{"compound": "KSnFI2", "space_group": "No. 11", "system": "+1.5% biaxial strain in the (001) plane", "method": "r²SCAN+D3(BJ)", "energy relative to the unstrained structure [meV/atom]": 1.264, "mean in-plane stress (negative in compression) [GPa]": 0.412}
{"compound": "Be2Sn2P3As", "space_group": "No. 5", "system": "+1.2% biaxial strain in the (001) plane", "method": "SevenNet-0+D3(BJ) (machine-learned potential)", "energy relative to the unstrained structure [meV/atom]": 1.809, "mean in-plane stress (negative in compression) [GPa]": 1.217}
{"compound": "In3Ga5P2As6", "space_group": "No. 160", "system": "-0.8% biaxial strain in the (0001) plane", "method": "DFT (r2SCAN)", "energy relative to the unstrained structure [meV/atom]": 1.448, "mean in-plane stress (negative in compression) [GPa]": -1.214}
{"compound": "FePt2Ni", "space_group": "P4/mmm", "system": "-2.25% uniaxial strain along [001], other dimensions held", "method": "EAM (force field)", "energy relative to the unstrained structure [meV/atom]": 4.511, "stress along the uniaxial loading direction (positive for tension) [GPa]": -5.059}
{"compound": "In3GaP3As", "space_group": "No. 38", "system": "+3% biaxial strain in the (001) plane, other dimensions held", "method": "DFT (r2SCAN)", "energy relative to the unstrained structure [meV/atom]": 20.14, "mean in-plane stress (negative in compression) [GPa]": 4.029}
{"compound": "Be2Zn3CdSe2Te4", "space_group": "C2", "system": "-2% uniaxial strain along [100]", "method": "DFT-PBEsol", "energy relative to the unstrained structure [meV/atom]": 1.490, "stress along the uniaxial loading direction (positive for tension) [GPa]": -0.937}
{"compound": "1T-SnSe2", "system": "+2.25% uniaxial strain along [1-100]", "method": "DFT (LDA)", "remark": "doubtful: it relaxed to a cell whose proportions differ from the given one's by over 8%", "energy relative to the unstrained structure [meV/atom]": 3.289, "stress along the uniaxial loading direction (positive for tension) [GPa]": 1.686}
{"compound": "tetragonal PbTiO3", "system": "+3% biaxial strain in the (100) plane, other dimensions held", "method": "DFT (r2SCAN)", "energy relative to the unstrained structure [meV/atom]": 13.05, "mean in-plane stress (negative in compression) [GPa]": 4.804}